KVO$_2$(OH)$_2$ [P2$_1$2$_1$2$_1$]; r2SCAN; E$_{ST}$ (electron): 1.61 eV; self-trapped electron level depth: 3.54 eV; V-site electron polaron level below the conduction band edge: 3.54 eV